Simulation summary

formula & system & functional & remark & result \\
\hline
amorphous In2O3 & O atom (bonded to 4 In; 3.78 Å from the defect) at two interstitial H from a split H2 (charge 0; as one H on metal and a hydroxyl; the metals nearest to either H are In at 1.7 Å, In at 2.7 Å, In at 2.8 Å, In at 2.9 Å and In at 3.2 Å) & HSE06 on r²SCAN geometries & such values missed their lab check; a learned potential made the glass; includes a lasting rearrangement of the glass & quadrupole coupling C_Q of ¹⁷O 1.26 MHz \\
amorphous gallium zinc oxide with an atomic Ga:Zn ratio of 1:2 & O atom (bonded to 4 Zn; 3.21 Å from the defect) at an O vacancy (charge +2; the missing O was bonded to 1 Ga and 2 Zn; nearest metals Zn at 2.4 Å, Ga at 2.4 Å, Zn at 3.0 Å, Zn at 3.2 Å and Zn at 3.5 Å) & LAK on r²SCAN geometries & such values missed their lab check; a learned potential made the glass & quadrupole coupling C_Q of ¹⁷O 2.56 MHz \\
amorphous In-Ga-Zn-O (In:Ga:Zn = 3:2:1) & O atom (bonded to 3 In and 1 Ga; 3.46 Å from the defect) at interstitial H (charge -1; as H on metal; nearest metals In at 1.8 Å, In at 1.9 Å, In at 2.7 Å, In at 3.0 Å and Zn at 3.2 Å) & LAK on r²SCAN geometries & such values missed their lab check; a learned potential made the glass; usually not the lowest form at this charge & quadrupole coupling C_Q of ¹⁷O 2.28 MHz \\
amorphous In-Ga-Zn-O (In:Ga:Zn = 1:4:1) & O atom (bonded to 3 Ga; 1.55 Å from the defect) at interstitial H (charge -1; as a hydroxyl; nearest metals Ga at 2.5 Å, Zn at 2.5 Å, Ga at 2.5 Å, Ga at 2.5 Å and Ga at 2.7 Å) & LAK on r²SCAN geometries & such values missed their lab check; a learned potential made the glass; metals trap two of the electrons, and in HSE06 such forms are almost never as stable as charge +1; includes a lasting rearrangement of the glass & quadrupole coupling C_Q of ¹⁷O 4.27 MHz \\
amorphous indium gallium oxide with an atomic In:Ga ratio of 1:5 & O atom (bonded to 1 In and 2 Ga at 1.85 to 2.08 Å), no defects, quench #3 & LAK on r²SCAN geometries & such values missed their lab check; a learned potential made the glass & quadrupole coupling C_Q of ¹⁷O 5.15 MHz \\
amorphous In-Ga-Zn-O (In:Ga:Zn = 4:1:1) & O atom (bonded to 2 In, 1 Ga and 1 Zn; 3.92 Å from the defect) at interstitial H (charge +1; as a hydroxyl; nearest metals Ga at 2.7 Å, In at 2.7 Å, In at 2.8 Å, In at 2.9 Å and In at 3.0 Å) & HSE06 on r²SCAN geometries & such values missed their lab check; a learned potential made the glass; includes a lasting rearrangement of the glass & quadrupole coupling C_Q of ¹⁷O 3.12 MHz \\
amorphous In-Ga-Zn-O (In:Ga:Zn = 3:1:1) & O atom (bonded to 3 In; to 2 In and 1 Zn without the defect; 2.13 Å from the defect) at interstitial H (charge -1; as H on metal; nearest metals Zn at 1.6 Å, In at 1.9 Å, In at 3.0 Å, In at 3.4 Å and In at 3.5 Å) & LAK on r²SCAN geometries & such values missed their lab check; a learned potential made the glass; usually not the lowest form at this charge & quadrupole coupling C_Q of ¹⁷O 4.03 MHz \\
amorphous In-Zn oxide (In:Zn = 1:5) & O atom (bonded to 1 In and 3 Zn; 3.42 Å from the defect) at interstitial H (charge -1; as a hydroxyl; nearest metals Zn at 2.4 Å, Zn at 2.4 Å, In at 2.6 Å, Zn at 2.7 Å and In at 2.9 Å) & DFT (r2SCAN) & such values missed their lab check; a learned potential made the glass; it may ionize in a larger cell; metals trap two of the electrons, and in HSE06 such forms are almost never as stable as charge +1 & quadrupole coupling C_Q of ¹⁷O -2.75 MHz; field-gradient asymmetry η 0.58 \\
amorphous In-Ga-Zn oxide (In:Ga:Zn = 2:3:1) & O atom (bonded to 1 In, 2 Ga and 1 Zn; 3.56 Å from the defect) at interstitial H (charge -1; as a hydroxyl; nearest metals Ga at 2.5 Å, In at 2.7 Å, Ga at 2.9 Å, In at 2.9 Å and Ga at 3.1 Å) & DFT (r2SCAN) & such values missed their lab check; a learned potential made the glass; metals trap two of the electrons, and in HSE06 such forms are almost never as stable as charge +1 & quadrupole coupling C_Q of ¹⁷O -3.09 MHz; field-gradient asymmetry η 0.30 \\
amorphous indium gallium oxide with an atomic In:Ga ratio of 1:2 & O atom (bonded to 3 Ga; 3.86 Å from the defect) at an O vacancy (charge +2; the missing O was bonded to 1 In and 2 Ga; nearest metals In at 2.1 Å, Ga at 2.2 Å, Ga at 2.4 Å, Ga at 3.0 Å and Ga at 3.7 Å) & DFT (r2SCAN) & such values missed their lab check; a learned potential made the glass; includes a lasting rearrangement of the glass & quadrupole coupling C_Q of ¹⁷O 5.67 MHz; field-gradient asymmetry η 0.44 \\
amorphous In-Ga-Zn-O (In:Ga:Zn = 5:1:3) & O atom (bonded to 3 In and 1 Ga; to 2 In, 1 Ga and 1 Zn without the defect; 2.74 Å from the defect) at interstitial H (charge -1; as a hydroxyl; nearest metals Zn at 2.6 Å, In at 2.6 Å, Ga at 2.6 Å, Zn at 2.6 Å and Ga at 2.7 Å) & HSE06 on r²SCAN geometries & such values missed their lab check; a learned potential made the glass; it may ionize in a larger cell; metals trap two of the electrons, and in HSE06 such forms are almost never as stable as charge +1; includes a lasting rearrangement of the glass & quadrupole coupling C_Q of ¹⁷O 4.17 MHz \\
amorphous In-Ga-Zn-O (In:Ga:Zn = 2:1:2) & O atom (of a hydroxyl; neighbours Zn at 2.07 Å (which has 3 O), In at 2.24 Å (6 O), Zn at 2.25 Å (5 O); H at 0.966 Å; 0.97 Å from the defect) at interstitial H (charge -1; as a hydroxyl; nearest metals Zn at 2.6 Å, Zn at 2.7 Å, In at 2.7 Å, Ga at 3.0 Å and Zn at 3.2 Å) & LAK on r²SCAN geometries & such values missed their lab check; a learned potential made the glass; it may ionize in a larger cell; metals trap two of the electrons, and in HSE06 such forms are almost never as stable as charge +1; includes a lasting rearrangement of the glass & quadrupole coupling C_Q of ¹⁷O -7.28 MHz; field-gradient asymmetry η 0.58 \\